Simulation summary

compound, symmetry, theory, remark, effective mass of electrons [mₑ]
CCl3F3Si, C2/m, r²SCAN+SOC, doubtful, 2.16